Computed values

compound & symmetry & system & method & remark & result \\
\hline
Pd$_{2}$B & Pnnm & - & r2SCAN + SOC & not checked against measurements & areal ballistic conductance for transport normal to the (001) plane 0.430 ×10¹⁵ S/m²; areal ballistic conductance for transport normal to the (100) plane 0.577 ×10¹⁵ S/m²; areal ballistic conductance for transport normal to the (010) plane 0.851 ×10¹⁵ S/m²; areal ballistic conductance for transport normal to the (110) plane 0.691 ×10¹⁵ S/m²; areal ballistic conductance for transport normal to the (101) plane 0.517 ×10¹⁵ S/m²; areal ballistic conductance for transport normal to the (011) plane 0.544 ×10¹⁵ S/m² \\
monoclinic HfO$_{2}$(-111) hydroxylated to 2.3 bridged and 2.3 terminal OH groups/nm² & - & Cl atom (in Cl5Si2; bonded to Si, and to Hf of the surface; one of 2 alike) of reacted Si2Cl6 (split into Cl5Si2 (on Hf and O) and Cl (on Hf)), surface coverage 0.76 nm⁻² & r2SCAN+rVV10 & other products may be lower & r(Cl-Si) 2.16 angstrom; Cl(adsorbate)-Hf(surface) bond distance 2.73 angstrom; height above the topmost non-hydrogen atom of the adsorbate-free surface 0.9 angstrom \\
dissociation of adsorbed SiCl$_{2}$OCH(CH$_{3}$)$_{2}$ into adsorbed CH$_{3}$CH(CH$_{3}$)O and SiCl$_{2}$ on Si-terminated C49 TiSi$_{2}$(021) (lattice parameters a < c < b) & - & - & RPBE//rev-vdW-DF2 & - & reaction barrier measured from the adsorbed reactant 0.42 eV \\
wurtzite zinc(II) oxide & P6$_{3}$mc & N$_{\mathrm{O}}$-F$_{\mathrm{O}}$, charge +1, spin 1/2, about Cs symmetry, nucleus: Zn with 1 N at 1.91 Å and 2 O at 1.92 Å, 1.91 Å from the atom with the most spin & PBEsol on HSE06 geometries & - & C$_{Q}$(⁶⁷Zn) 43.2 MHz; net unpaired spin inside the atomic Voronoi polyhedron 0.024 electrons \\
gas-phase dissociative ionization e⁻ + SnH3(tBu) → SnH2(tBu)⁺ + H + 2 e⁻ & - & - & B2GP-PLYP-D3(BJ)//ωB97X-D3(BJ) & not checked against measurements & thermochemical threshold E$_{th}$(0 K) 9.92 eV \\
zinc-blende InP & F-43m & Cu on In's site, charge -2 & HSE06 & - & onsite force constant Φ$_{ii}$ of the copper atom along any direction 4.5 eV/Å² \\
one Sr atom on free-standing pristine hexagonal bilayer SiO2 & - & - & RPBE on r2SCAN+rVV10 geometries & the same calculation in r2SCAN+rVV10 missed its lab check & binding energy at the most stable site, relative to the free atom (positive = bound) -0.57 eV; transition-state energy relative to the isolated atom, for passage through the sheet 2.62 eV \\
wurtzite ZnO with Mg on 33.3% of the cation sites & - & (0001) film at -3% biaxial strain, one quasi-random Zn32Mg16O48 cell, single domain & r2SCAN+rVV10 & not checked against measurements & elastic constant C$_{11}$ 218 GPa; elastic constant C$_{12}$ 136 GPa; elastic constant C$_{13}$ 119 GPa; elastic constant C$_{33}$ 267 GPa; elastic constant C$_{44}$ 33 GPa \\
one Mo atom on free-standing monolayer 1H-MoSe2 with two Se vacancies, one in each face and as close as they can be & - & - & HSE06+rVV10 on r2SCAN+rVV10 geometries & not checked against measurements; leaving the opening costs more & cross-layer diffusion barrier starting at the landing site 1.62 eV \\
Si(100)-(2×1), with one H on each dimer atom & - & reaction hexyne → C6H10* (in which the surface's Si-Si bond parts; hexyne = 3-hexyne), 1.18 nm² cell, gas at 10 Pa & transition-state theory on HSE06-D3(BJ)//r2SCAN+rVV10 & r2SCAN+rVV10 missed its lab check on sticking probabilities; with estimated vibrations & log10 of the net turnover frequency in s⁻¹ at 150 °C, neglecting competing reactions -18.0; log10 of the net turnover frequency in s⁻¹ at 250 °C, neglecting competing reactions -14.7; log10 of the net turnover frequency in s⁻¹ at 350 °C, neglecting competing reactions -12.5; log10 of the net turnover frequency in s⁻¹ at 450 °C, neglecting competing reactions -10.8 \\
(21-32)-twin boundary in WC-prototype TaN & - & - & GGA-PBEsol & not checked against measurements; the cut leaves faces that lie above the crystal's plain ones & W$_{sep}$ 4.05 J/m^2 \\
2-butyne adsorbed on hydroxylated α-Al2O3(0001), with 15.3 bridging OH per nm² & - & undissociated, 0.73 molecules/nm² & r2SCAN+rVV10 & - & min. nonbonded d(C···H), C in adsorbate, H in surface 2.35 angstrom \\
isolated neutral Se–Ag diatomic system & - & CM-frame energies, classical scattering off the repulsive wall of the lowest electronic state found & scalar-relativistic LDA & not checked against measurements & momentum-transfer cross section at 100 eV 4.45 Å²; momentum-transfer cross section at 300 eV 2.92 Å²; momentum-transfer cross section at 1000 eV 1.63 Å²; momentum-transfer cross section at 3000 eV 0.855 Å² \\
amorphous oxide of In and Zn in the atomic ratio 1:5 & - & O atom (bonded to 4 Zn; 2.98 Å from the defect) at an O vacancy holding one H (charge -1; as H on metal; the missing O was bonded to 4 Zn; nearest metals Zn at 1.8 Å, Zn at 1.9 Å, Zn at 2.1 Å, Zn at 2.7 Å and Zn at 3.1 Å) & HSE06 on r2SCAN geometries & such values missed their lab check; a learned potential made the glass; it may ionize in a larger cell; metals trap two of the electrons, and in HSE06 such forms are almost never as stable as charge +1 & ¹⁷O NMR quadrupolar coupling parameter C_Q -2.18 MHz \\
gaseous Ge(O)H2 & - & name: dihydridooxogermanium & r2SCAN-D4//ωB97X-D3(BJ) & not checked against measurements; the ion is at best metastable & IE_ad 9.75 eV \\
amorphous InGaZnO$_{4}$ quenched at 270 K/ps & - & Ga atom (bonded to 4 O at 1.80 to 1.89 Å), defect-free, melt-quenched sample 4 & r2SCAN with semicore states & such values missed their lab check; a learned potential made the glass; the sign means little, as η is near 1 & ⁷¹Ga quadrupolar coupling constant C_Q 13.6 MHz \\